At the r²SCAN+rVV10 level, a substrate-free Hf₀.₅Zr₀.₅O₂ film 5 cation layers thick, cut parallel to the (101) plane of the tetragonal P42/nmc crystal (indices based on a 3.6 × 3.6 × 5.2 Å unit cell, layered Hf/Zr ordering, bare surfaces) (remark: not checked against measurements) shows a vertical distance from cation layer 1 to cation layer 2, counted from the surface and averaged over the upper and lower faces of 2.891 angstrom and a vertical distance from cation layer 2 to cation layer 3, counted from the surface and averaged over the upper and lower faces of 2.937 angstrom. At the r²SCAN+rVV10 level, a free-standing (1̄01) slab of monoclinic (P21/c) HfO₂ with 3 cation layers (without adsorbed species) (remark: not checked against measurements; the film left that phase as it relaxed, and what it became depends on the search) shows a vertical distance from cation layer 1 to cation layer 2, counted from the surface and averaged over the upper and lower faces of 1.667 angstrom. According to r²SCAN+rVV10, a free-standing (110) slab of polar orthorhombic (Pca21) ZrO₂ with 6 cation layers (bulk polarization along c, pristine surfaces) (remark: not checked against measurements) has a vertical distance from cation layer 1 to cation layer 2, counted from the surface and averaged over the upper and lower faces of 1.306 angstrom, a vertical distance from cation layer 2 to cation layer 3, counted from the surface and averaged over the upper and lower faces of 2.247 angstrom and a vertical distance from cation layer 3 to cation layer 4, counted from the surface and averaged over the upper and lower faces of 1.446 angstrom. According to r²SCAN+rVV10, a freestanding GeO₂ thin film with (110) surfaces and 4 cation layers derived from the orthorhombic α-PbO₂-type structure (Pbcn) (Miller indices referred to a 4.3 × 5.3 × 4.8 Å cell, clean surface) (remark: not checked against measurements) has a vertical distance from cation layer 1 to cation layer 2, counted from the surface and averaged over the upper and lower faces of 3.323 angstrom and a vertical distance from cation layer 2 to cation layer 3, counted from the surface and averaged over the upper and lower faces of 3.329 angstrom. According to r²SCAN+rVV10, a free-standing (001) film of 6 cation layers cut from β (C2/m) Ga2O3 (indexed on a 12.2 × 3.0 × 5.8 Å cell, 2×1 cell, with 2 HCl taken up on each face per 37 Å² cell) (remark: not checked against measurements) has a vertical distance from cation layer 1 to cation layer 2, counted from the surface and averaged over the upper and lower faces of 2.710 angstrom, a vertical distance from cation layer 2 to cation layer 3, counted from the surface and averaged over the upper and lower faces of 2.929 angstrom and a vertical distance from cation layer 3 to cation layer 4, counted from the surface and averaged over the upper and lower faces of 2.713 angstrom. According to r²SCAN+rVV10, free-standing wz-AlN(101̄0) (bulk space group P6_3mc, thickness of 7 cation layers) (without adsorbed species) (remark: not checked against measurements) has a vertical distance from cation layer 1 to cation layer 2, counted from the surface and averaged over the upper and lower faces of 2.614 angstrom, a vertical distance from cation layer 2 to cation layer 3, counted from the surface and averaged over the upper and lower faces of 2.676 angstrom and a vertical distance from cation layer 3 to cation layer 4, counted from the surface and averaged over the upper and lower faces of 2.684 angstrom. At the r²SCAN+rVV10 level, free-standing wz-GaN(112̄0) (bulk space group P6_3mc, thickness of 10 cation layers) (clean slab with optimized in-plane lattice vectors, areas as cleaved) (remark: not checked against measurements) shows a vertical distance from cation layer 1 to cation layer 2, counted from the surface and averaged over the upper and lower faces of 1.330 angstrom, a vertical distance from cation layer 2 to cation layer 3, counted from the surface and averaged over the upper and lower faces of 1.655 angstrom, a vertical distance from cation layer 3 to cation layer 4, counted from the surface and averaged over the upper and lower faces of 1.569 angstrom, a vertical distance from cation layer 4 to cation layer 5, counted from the surface and averaged over the upper and lower faces of 1.595 angstrom and a vertical distance from cation layer 5 to cation layer 6, counted from the surface and averaged over the upper and lower faces of 1.585 angstrom. At the r²SCAN+rVV10 level, a free-standing (110) film of 7 cation layers cut from zinc blende (F-43m) ZnO (indexed on a 4.5 × 4.5 × 4.5 Å cell, bare) (remark: not checked against measurements) shows a vertical distance from cation layer 1 to cation layer 2, counted from the surface and averaged over the upper and lower faces of 1.330 angstrom, a vertical distance from cation layer 2 to cation layer 3, counted from the surface and averaged over the upper and lower faces of 1.673 angstrom and a vertical distance from cation layer 3 to cation layer 4, counted from the surface and averaged over the upper and lower faces of 1.590 angstrom. At the r²SCAN+rVV10 level, the 10-cation-layer α-Al₂O₃(112̄0) slab (corundum, R3̄c) in vacuum (Miller indices referred to a 4.8 × 4.8 × 13.0 Å cell, clean surface) (remark: not checked against measurements) shows a vertical distance from cation layer 1 to cation layer 2, counted from the surface and averaged over the upper and lower faces of 2.357 angstrom, a vertical distance from cation layer 2 to cation layer 3, counted from the surface and averaged over the upper and lower faces of 2.379 angstrom, a vertical distance from cation layer 3 to cation layer 4, counted from the surface and averaged over the upper and lower faces of 2.373 angstrom, a vertical distance from cation layer 4 to cation layer 5, counted from the surface and averaged over the upper and lower faces of 2.372 angstrom and a vertical distance from cation layer 5 to cation layer 6, counted from the surface and averaged over the upper and lower faces of 2.372 angstrom. At the r²SCAN+rVV10 level, a substrate-free TiO₂ film (tetragonal rutile, P42/mnm) with (001) orientation and 10 layers of cations (2×2 cell, with 2 × (O replaced by 2 F) on each face per 84 Å² cell) (remark: not checked against measurements) shows a vertical distance from cation layer 1 to cation layer 2, counted from the surface and averaged over the upper and lower faces of 1.044 angstrom, a vertical distance from cation layer 2 to cation layer 3, counted from the surface and averaged over the upper and lower faces of 1.859 angstrom, a vertical distance from cation layer 3 to cation layer 4, counted from the surface and averaged over the upper and lower faces of 1.181 angstrom, a vertical distance from cation layer 4 to cation layer 5, counted from the surface and averaged over the upper and lower faces of 1.762 angstrom and a vertical distance from cation layer 5 to cation layer 6, counted from the surface and averaged over the upper and lower faces of 1.215 angstrom.